{"formula": "Cu(111) (clean surface)", "case": "bis(cyclopentadienyl)nickel adsorbed, supercell area of 0.88 nm²", "xc": "r2SCAN+rVV10", "shortest distance from the molecule's C to the surface's Cu [Å]": 2.69, "net Bader charge of the adsorbed molecule [e]": 0.09}